First-principles data

Within GW (G₀W₀@r2SCAN), Ca₂MgO₃ (Immm, orthorhombic) is found to have a calculated bandgap of 6.4 eV.

Ga₃AlN₄ (R3m, rhombohedral) was studied in r2SCAN+rVV10, where its calculated bandgap equals 2.6 eV. As measured, Al0.25Ga0.75N (alloy) has an optical gap of 4.2 eV (film, nanostructure, 10 K, approximate absorption edge, waveguide layer in GaN quantum dot heterostructure, photoluminescence excitation).

Within HSE06, SiGe₇ (I4̄2m, tetragonal) is found to have a calculated bandgap of 0.8 eV.

Within HSE06, BeAg₂SiTe₄ (I4̄2m, tetragonal) is found to have a calculated bandgap of 0.9 eV.

MgCdVO₄ (Cm, monoclinic) was studied in r²SCAN, where its calculated bandgap equals 1.1 eV.

Rb3RhH6 (Fm-3m) (-1.6% uniaxial strain along [110]) was studied in PBEsol+DMFT, where its calculated bandgap equals 3.4 eV.

AlP (P42/mnm) (-3% uniaxial strain along [001]) was studied in GW (G₀W₀@r2SCAN), where its calculated bandgap equals 2.8 eV. As measured, unstrained AlP (phase not stated) has a band gap of 2.45 eV (approximate).

Within HSE06, LaCuTe (P6̄m2, hexagonal) is found to have a calculated bandgap of 0.0 eV.

W₅MoSi₂ (P4̄m2, tetragonal) was studied in optB86b-vdW, where its calculated bandgap equals 0.0 eV.

ZrZnGa₂ (P4/mmm, tetragonal) was studied in PBEsol+SOC, where its calculated bandgap equals 0.0 eV.

In₃GaSe₃S (Cm, monoclinic) (+1% uniaxial deformation along [001]) was studied in r2SCAN+rVV10, where its calculated bandgap equals 0.9 eV.

Within GW (G₀W₀@HSE06), SnSiO₄ (Cmmm, orthorhombic) (at p = 10 GPa) is found to have a calculated bandgap of 5.7 eV.

In₃Al₂P₃Sb₂ (R3m, rhombohedral) (+2.25% shear deformation between [112̄0] and [0001]) was studied in HSE12+SOC, where its calculated bandgap equals 0.2 eV.

Within HSE06, YScS₄ (P1̄, triclinic) is found to have a calculated bandgap of 2.6 eV.

Within HSE06, CdHgSTe (Cm, monoclinic) (+3.6% shear deformation between [010] and [001]) is found to have a calculated bandgap of 0.6 eV.

Within B1WC, AgAlSiS₄ (I4̄, tetragonal) is found to have a calculated bandgap of 3.9 eV.

MgAs₂O₆ (P3̄1m, trigonal) was studied in GW (G₀W₀@r2SCAN), where its calculated bandgap equals 6.1 eV.

Within HSE06, Hf₂TiSiO₈ (I4̄m2, tetragonal) (at p = 6 GPa) is found to have a calculated bandgap of 5.6 eV.

Within evGW@r2SCAN, carborundum (P4₂/mnm, tetragonal) (-2% uniaxial deformation along [100]) is found to have a calculated bandgap of 3.2 eV. Experimentally, unstrained SiC (4H, P63mc) has a band gap of 3.26 eV (300 K).

BaSrCa₂As₂O (I4mm, tetragonal) (with the lattice vectors of BaSrCa₂Sb₂O) was studied in HSE06, where its calculated bandgap equals 1.7 eV.

Within CAM-B3LYP, InAl₄As₂Sb₃ (Cm, monoclinic) (-2% uniaxial deformation along [010]) is found to have a calculated bandgap of 4.3 eV.

Within HSE06+D3(BJ), PtSSe (R3̄m, rhombohedral) (+5.4% shear deformation between [11̄00] and [0001]) is found to have a calculated bandgap of 0.2 eV.

TiPtSi (Pnma, orthorhombic) was studied in GGA-PBEsol, where its calculated bandgap equals 0.0 eV.

Within HSE06, Hg2Ge2P3Sb (C2) is found to have a calculated bandgap of 0.3 eV.

Within HSE06, YNaOS (R3̄m, rhombohedral) (with the lattice vectors of YAgOS) is found to have a calculated bandgap of 4.1 eV.

Mo₄WRu₃ (P4/mmm, tetragonal) was studied in mBEEF, where its calculated bandgap equals 0.0 eV.

LaAg (Pm-3m) (on the lattice of LaIn) was studied in GGA-PBEsol, where its calculated bandgap equals 0.0 eV. In experiments on unstrained LaAg (Pm-3m), the band gap is 0 eV (a metal, no gap).

Within vdW-DF3-opt2, Cd₄Zn₃S₅Te₂ (R3m, rhombohedral) (at p = 1.5 GPa) is found to have a calculated bandgap of 0.0 eV.

Hf₂CrIn (P4/mmm, tetragonal) was studied in PBEsol+DMFT, where its calculated bandgap equals 0.0 eV.

ZnSeF (C2, monoclinic) was studied in optB86b-vdW, where its calculated bandgap equals 1.7 eV.

Within r²SCAN, CrNiAuPd (Pmmm) is found to have a calculated bandgap of 0.0 eV.

K₂CdSnS₄ (I4̄2m, tetragonal) ((110) biaxial strain, ε = +1%) was studied in TASK, where its calculated bandgap equals 3.5 eV. Experimentally, unstrained K2CdSnS4 (monoclinic) has a band gap of 2.2 eV.